Calculated properties

When the dissociation of adsorbed CH3CH2I to adsorbed CH3CHI and H on Mo(110) with 2.3 preadsorbed acetylacetonate ligands per nm² (1.75 nm² cell, acac: acetylacetonate) is calculated with rev-vdW-DF2 (remark: the layer has a lower arrangement that the search missed), the C-H distance in the transition state (breaking bond) is 1.52 Å, the magnitude of the transition state's imaginary frequency (rigid slab) is 1221 cm-1, the net Bader charge on the adsorbate in the transition state is -0.39 e and the zero-point correction to the forward barrier is -0.16 eV.
We ran G0W0@ωB97X-D3(BJ)//ωB97X-D3(BJ) on gaseous Co(allyl)(CO)2 (name: (allyl)dicarbonylcobalt) (remark: not checked against measurements) and found that its binding energy of occupied level 13 (counted from the highest, with levels of like energy grouped) is 18.9 eV, its binding energy of occupied level 14 (counted from the highest, with levels of like energy grouped) is 22.0 eV, its binding energy of occupied level 15 (counted from the highest, with levels of like energy grouped) is 25.7 eV and its binding energy of occupied level 16 (counted from the highest, with levels of like energy grouped) is 34.5 eV.
We ran HSE on the carbon-magnesium pair (C_O–Mg_Ga) in beta-gallium sesquioxide (charge +2, spin 1/2, on the O site with 3 Ga at a mean 1.91 Å and the Ga site with 6 O at a mean 2.00 Å, about C1 symmetry, nucleus: Ga with 5 O at 1.88 to 2.05 Å, 2.49 Å from the atom with the most spin) and found that its quadrupole coupling eQVzz/h of ⁶⁹Ga is 26.1 MHz, its field-gradient asymmetry η is 0.28, its net spin on the atom (in its Voronoi cell) is 0.026 electrons, its net s spin on the atom (in its PAW sphere) is -0.002 electrons, its net p spin on the atom (in its PAW sphere) is 0.004 electrons and its net d spin on the atom (in its PAW sphere) is 0.009 electrons.
We ran r2SCAN-D4/SMD//B3LYP-D4 on SiO2 etching in water (cluster Si(OH)F2-OSi(OH)3, Si-O bond broken by 2 HF) (3 additional explicit water molecules, 1 M preassociated etchant, associative pathway) (remark: this method missed its lab check; in ωB97M-V/SMD it lies below a neighboring minimum, so is no barrier from that side) and found that its Gibbs energy of the fourth transition state relative to the separated reactants (H transfer, 25 °C) is -14.4 kJ/mol.
We ran rev-vdW-DF2 on an ordered monolayer of the phosphonic acid C12H11O3P (R-PO(OH)2 → RPO3H* + ½ H2, R = biphenyl-4-yl) on bare Rh(111) (4.6 molecules per nm², 2 per cell) (remark: this kind of calculation missed its lab check; such tilts were far too large) and found that its mean tilt of the tails from the surface normal is 19.5 degrees.
When a Cl atom (bonded to 3 Pd of the surface) of the adsorbed product of the step WCl5 → WCl4* + Cl* on bare Pd(111) (coverage 0.95 per nm²) is calculated with RPBE ΔSCF on r2SCAN+rVV10 geometries (remark: its lab check passed, but had no case like this; the product may have lower forms), the core-level Cl 2p3/2 binding energy (from the Fermi level, calibrated to one measured line) is 198.06 eV.
When cubic gallium(III) antimonide in F-43m ([100] tensile test under a steady hydrostatic tensile preload of 2 GPa, otherwise free to deform, stress and strain zeroed after preloading) is calculated with r²SCAN, the true tensile stress (at 15% tensile strain) is 8.69 GPa, the true tensile stress (at 17.5% tensile strain) is 9.72 GPa, the true tensile stress (at 20% tensile strain) is 10.5 GPa, the true tensile stress (at 22.5% tensile strain) is 11.1 GPa, the true tensile stress (at 25% tensile strain) is 11.6 GPa and the true tensile stress (at 27.5% tensile strain) is 11.9 GPa.
We ran rev-vdW-DF2//r2SCAN+rVV10 on a neutral B atom on Al's site in clean Al-adatom AlN(000-1)-(2×2) surface (1.00 nm² surface cell) (remark: r2SCAN+rVV10 missed its lab check) and found that its segregation energy from the sixth atomic layer to an adatom's place (negative if favourable) is -1.32 eV, its segregation energy from the sixth atomic layer to the second atomic layer (negative if favourable) is -0.84 eV and its segregation energy from the sixth atomic layer to the fourth atomic layer (negative if favourable) is -0.12 eV.
We ran r²SCAN on an O atom (bonded to 1 In and 2 Ga; 3.63 Å from the defect) at interstitial H (charge +1; as a hydroxyl; nearest metals Ga at 2.3 Å, Ga at 2.6 Å, In at 2.7 Å, Ga at 2.8 Å and In at 3.0 Å) in In-Ga-Zn oxide (amorphous, 1:2:1 metal atomic ratio) (remark: not checked against measurements; a learned potential made the glass; without the cell's charged background, about 0.2 eV higher per unit of positive charge; with the core hole its sign may differ) and found that its initial-state O 1s binding-energy shift (relative to its element's mean in the defect-free film) is -0.06 eV and its initial-state O 1s binding-energy shift (relative to the same atom without the defect) is 0.10 eV.
We ran PBE0-D3(BJ)/SMD//B3LYP-D4 on Si-Si bond oxidation in an aqueous medium with HO2⁻ as the oxidant (silicon represented by a SiH(SiH3)2-SiH3 cluster) (no additional explicit water molecules, 1 M etchant, stepwise oxidation) (remark: this method missed its lab check; with so few waters the separated reactants lie too high, so the etchant seems too reactive) and found that its Gibbs energy of the reactant complex relative to the separated reactants (25 °C) is 23.7 kJ/mol, its Gibbs energy of the intermediate relative to the separated reactants (adduct, 25 °C) is -7.5 kJ/mol, its Gibbs energy of the second transition state relative to the separated reactants (Si-O forms, Si-Si breaks and O-O breaks, 25 °C) is 9.7 kJ/mol and its Gibbs energy of the product complex relative to the separated reactants (25 °C) is -479.2 kJ/mol.
When a barium-for-antimony substitution (Ba_Sb) in stibnite diantimony trisulfide in Pnma (Wyckoff 4c, CN = 6 (S), d_avg = 2.84 Å) is calculated with HSE, the distance from the Ba atom to its nearest neighbour, S (charge +1) is 3.03 Å, the displacement of the Ba atom from the lattice site (charge +1) is 0.77 Å, the distance from the Ba atom to its nearest neighbour, S (charge -1) is 3.06 Å and the displacement of the Ba atom from the lattice site (charge -1) is 0.59 Å.
When the reaction Si-O + NH3 → Si-NH2 + H-O of one molecule with one Si-O bond in La2Si2O7 with an amorphous structure (at one 1.63 Å bond picked for a low transition state, with the attacked Si bonded to 4 O, and the leaving O to 1 Si and 2 La at angles of 100° and 130° to the bond, at the transition state) is calculated with r2SCAN+rVV10 (remark: a learned potential made the glass; other bonds change too; the highest of 3 saddles), the distance from the attacked Si to the leaving O is 1.82 Å, the distance from the attacked Si to the molecule's N is 2.28 Å, the distance from the molecule's N to the transferred H is 2.52 Å and the distance from the leaving O to the transferred H is 0.97 Å.
We ran r²SCAN on Co diffusion along the coincidence interface of Cu(111) with Al-terminated α-Al2O3(0001) (matched at 13:4 surface cells, rotated by 13.9°, Al2O3 strained by -4.2% and -4.2%) (remark: this method missed its lab check; an idealized interface; the cell's two interfaces act on each other across the thin layer) and found that its segregation energy from its most stable site in bulk Cu (negative if bound) is -0.54 eV.
When CH3 adsorbed on Al-terminated RuAl(100) precovered with 1.9 chd per nm² (1.61 nm² cell, chd: 1,3-cyclohexadiene) is calculated with optB88-vdW//rev-vdW-DF2 (remark: the same calculation in rev-vdW-DF2 missed its lab check on clean surfaces; the clean surface's cell may differ in width), the change in adsorption energy from the clean surface (positive if weaker) is -0.04 eV.
We ran r2SCAN on HSE06 geometries on the aluminum-fluorine pair (Al_Si–F_O) in hafnon (hafnium(IV) silicate) (charge -1, spin 1/2, about Cs symmetry, nucleus: Al with 3 O at 1.70 Å and 1 F at 1.74 Å, part of the defect, 3.84 Å from the atom with the most spin) (remark: this charge is never the stable one; the isotropic part lacks core polarization) and found that its isotropic ²⁷Al hyperfine coupling a is 0.05 MHz and its axial ²⁷Al hyperfine coupling b (A∥ = a + 2b) is 0.22 MHz.
When the reaction SiCl3* + H* → SiCl2* + HCl(g) (elimination from an adsorbed fragment; the group's Cl leaves with the other site's H, and its Si atom bonds to that site) at neighbouring atoms of two dimers in one row (Ge-SiCl3 and Ge-H) on otherwise hydrogen-covered germanium (001)-(2×1) surface (2.56 nm² surface cell) is calculated with r2SCAN+rVV10, the length of the new Si-Ge bond in the product is 2.46 Å.